{"compound": "Br1 Cd1 Sb1 Sn1", "space_group": "Pmmn", "system": "ε_[010] = +1.5%, uniaxial", "method": "SevenNet-l3i5 (machine-learned potential)", "strain-induced change in total energy [meV atom⁻¹]": 0.518, "longitudinal stress in uniaxial tension (+) or compression (−) [GPa]": 0.369}
{"compound": "Cu1 Li2 Sb1", "space_group": "F-43m", "system": "ε_biax = +2% in the (001) plane", "method": "WC", "strain-induced change in total energy [meV atom⁻¹]": 2.938, "mean in-plane stress (negative in compression) [GPa]": 1.440}
{"compound": "C1 Si7", "space_group": "R3", "system": "-1.5% strain along the [11-20] axis, no transverse cell relaxation", "method": "MACE-MPA-0 (machine-learned potential)", "strain-induced change in total energy [meV atom⁻¹]": 1.260, "longitudinal stress in uniaxial tension (+) or compression (−) [GPa]": -1.754}
{"compound": "hexagonal CsMgCl3", "space_group": "P63/mmc", "system": "-4.5% biaxial strain in the (0001) plane, other dimensions held", "method": "PET-OMAD-S (machine-learned potential)", "strain-induced change in total energy [meV atom⁻¹]": 16.46, "mean in-plane stress (negative in compression) [GPa]": -2.493}
{"compound": "Co1 Fe2 Pd1", "space_group": "P4/mmm", "system": "ε_biax = -1.2% in the (001) plane", "method": "EAM (force field)", "strain-induced change in total energy [meV atom⁻¹]": 0.415, "mean in-plane stress (negative in compression) [GPa]": -0.516}
{"compound": "C2 N2 Se2 Sr1", "space_group": "C2/c", "system": "-3.6% strain along the [001] axis, no transverse cell relaxation", "method": "DFT-PBEsol", "strain-induced change in total energy [meV atom⁻¹]": 4.379, "longitudinal stress in uniaxial tension (+) or compression (−) [GPa]": -1.892}
{"compound": "Al1 N1", "system": "+3.6% biaxial strain parallel to (0001), zero out-of-plane strain", "method": "DFT (r2SCAN)", "strain-induced change in total energy [meV atom⁻¹]": 42.45, "mean in-plane stress (negative in compression) [GPa]": 16.82}
{"compound": "delta-WN", "space_group": "P-6m2", "system": "[11-20], [0001] shear strain component = +3.6%", "method": "PET-OMAD-S (machine-learned potential)", "strain-induced change in total energy [meV atom⁻¹]": 3.143, "shear stress component [GPa]": 2.680}
{"compound": "InGa2AlO6", "space_group": "R3", "system": "-1% biaxial strain in the (0001) plane", "method": "DFT-PBE", "strain-induced change in total energy [meV atom⁻¹]": 3.028, "mean in-plane stress (negative in compression) [GPa]": -4.381}
{"compound": "InGaP2", "space_group": "P3m1", "system": "+2.4% biaxial strain in the (0001) plane", "method": "DFT (r2SCAN)", "strain-induced change in total energy [meV atom⁻¹]": 12.96, "mean in-plane stress (negative in compression) [GPa]": 3.687}
{"compound": "trigonal Te", "space_group": "P3221", "system": "-1.6% uniaxial strain along [11-20]", "method": "WC", "strain-induced change in total energy [meV atom⁻¹]": 1.139, "longitudinal stress in uniaxial tension (+) or compression (−) [GPa]": -0.694}
{"compound": "Re1 W3", "space_group": "P2/m", "system": "+2% biaxial strain parallel to (001), zero out-of-plane strain", "method": "EAM (force field)", "strain-induced change in total energy [meV atom⁻¹]": 28.89, "mean in-plane stress (negative in compression) [GPa]": 14.29}